DFT results

tetragonal WNbO4 (110) surface [I41md, #109], 9.8 Å slab | DFT-r2SCAN | surface energy 1.34 J/m²
rhombohedral Pt5W (10-10) surface [R32, #155], 6.9 Å slab | DFT-HSE06 (remark: doubtful: it includes the strain energy of another functional's geometry) | surface energy 2.24 J/m²
orthorhombic CeSr2O4 (100) surface [Pbam, #55], 9.1 Å slab | DFT-HSE06 | surface energy 1.13 J/m²
orthorhombic Al2CoY (001) surface [Cmcm, #63], 14.0 Å slab | WC (remark: doubtful: it includes the strain energy of another functional's geometry) | surface energy 1.80 J/m²